First-principles data

Compound & Case & Method & Remark & Stable charge across the gap of amorphous Si3N4 [e] \\
\hline
Si dangling bond (backed by two N and one O) with added H near the interface of SiO2 on Si3N4 & 0.7 Å into the amorphous Si3N4 from interface 2 & r2SCAN meta-GGA & one site in one model; shallow levels aren't counted; a lower structure may be missing & 0.00 \\